Simulation summary

A Ge-for-Se substitution (Ge(Se)) in ZnSe (at the chemical-potential limit giving the lowest formation energy, Δμ(Ge) = 0 eV, Δμ(Se) = -1.7 eV (elemental references)) was studied in r2SCAN with HSE06 band edges (remark: an unsure finite-size correction; not checked against measurements), where its E_f(q = +4, E_F = E_VBM) equals 0.99 eV.
A Se-for-P substitution (Se(P)) in Ga₃AlP₄ in P4̄3m (atomically ordered alloy, growth limit most favourable to defect formation, selenium and phosphorus chemical potentials of -1.38 and -1.04 eV, respectively, measured from the elements) was studied in r2SCAN with HSE06 band edges + a hydrogenic model with r2SCAN's band mass (remark: not checked against measurements), where its E_f(q = 0, E_F = E_VBM) equals 1.44 eV.
Within r2SCAN+rVV10 with HSE06 band edges, a Bi-for-Te substitution (Bi(Te)) in rhombohedral Sb₂Te₃ (substituting at Wyckoff site 6c with 3 Sb around it at a mean 3.00 Å, best-case growth environment for doping, Bi at -0.34 eV and Te at -0.22 eV versus their elemental reservoirs) (remark: an unsure finite-size correction; not checked against measurements) is found to have an E_f(q = -1, E_F = E_VBM) of 0.55 eV and an E_form (E_F at midgap) of 0.33 eV.
Within r2SCAN with HSE06 band edges, a Cd-for-Li substitution (Cd(Li)) in ferroelectric LiNbO₃ in R3c (at the chemical-potential limit giving the lowest formation energy, Δμ(Cd) = 0 eV, Δμ(Li) = -2.25 eV (elemental references)) (remark: not checked against measurements) is found to have an E_f(q = +1, E_F = E_VBM) of -2.98 eV and an E_form (E_F at midgap) of -0.47 eV.
A Mo-for-Al substitution (Mo(Al)) in GaAlSb₂ in P4̄m2 (atomically ordered alloy, growth limit most favourable to defect formation, molybdenum and aluminum chemical potentials of -0.18 and -0.48 eV, respectively, measured from the elements) was studied in r2SCAN+rVV10 with HSE06 band edges (remark: the defect may not keep this charge in a larger cell; not checked against measurements), where its E_f(q = -2, E_F = E_VBM) equals 5.48 eV.
A P-for-S substitution (P(S)) in Ge₄SeS₃ in P1̄ (ordered alloy, site 2i (3 × Ge, avg. 2.44 Å), optimal growth for this defect, Δμ(P) = -0.09 eV, Δμ(S) = -0.6 eV vs. pure elements) was studied in r2SCAN+rVV10 with HSE06 band edges (remark: not checked against measurements), where its E_f(q = +1, E_F = E_VBM) equals 1.18 eV, its E_f(q = 0, E_F = E_VBM) equals 1.12 eV, its E_f(q = -1, E_F = E_VBM) equals 1.19 eV and its E_form (E_F at midgap) equals 0.38 eV.
Within HSE, a Pd-for-Ga substitution (Pd(Ga)) in GaP (atoms exchanged with reservoirs of the pure elements) (remark: a hybrid suits this metal reservoir poorly; not checked against measurements) is found to have an E_f(q = -3, E_F = E_VBM) of 6.46 eV.
Within r2SCAN+rVV10 with HSE06 band edges, interstitial Cr in monoclinic As2Se3 in P21/c (in the growth that favours it most, with chemical potentials relative to the elements of -1.8 eV for Cr) (remark: a lower state may be missing; the defect may not keep this charge in a larger cell; an unsure finite-size correction; not checked against measurements) is found to have an E_f(q = +4, E_F = E_VBM) of 0.73 eV.
A Mo-for-Al substitution (Mo(Al)) in Al₈SbAs₇ in F4̄3m (site 16e of an ordered alloy, neighbours 3×As and 1×Sb, ⟨d⟩ = 2.49 Å, most favourable growth regime, elemental-referenced chemical potentials of -0.16 eV (Mo) and -0.54 eV (Al)) was studied in r2SCAN with HSE06 band edges (remark: the defect may not keep this charge in a larger cell; not checked against measurements), where its E_f(q = +2, E_F = E_VBM) equals 2.07 eV.
Within r2SCAN with HSE06 band edges, a W interstitial defect (Wᵢ) in InAlP₂ in P4̄m2 (optimal growth conditions for doping, W at -0.09 eV on a chemical-potential scale where the pure element is 0) (remark: a lower state may be missing; the defect may not keep this charge in a larger cell; not checked against measurements) is found to have an E_f(q = -1, E_F = E_VBM) of 7.64 eV.
Within r2SCAN with HSE06 band edges, interstitial Ru in InAl3As4 in P-43m (an ordered alloy, in the growth that favours it most, with chemical potentials relative to the elements of -0.6 eV for Ru) (remark: a lower state may be missing; an unsure finite-size correction; not checked against measurements) is found to have an E_f(q = +3, E_F = E_VBM) of 2.33 eV.
A vanadium-for-Al substitution in Al₂SbAs in P4̄m2 (atomically ordered alloy, growth limit most favourable to defect formation, vanadium and aluminum chemical potentials of -0.44 and -0.3 eV, respectively, measured from the elements) was studied in r2SCAN+rVV10 with HSE06 band edges (remark: not converged with the cell's size; not checked against measurements), where its E_f(q = +1, E_F = E_VBM) equals 1.41 eV.